First-principles data

Task: estimate the HSE06+D3 result for TaO$_2$I (space group Cmcm).
Answer: calculated minimum direct band gap 1.890 eV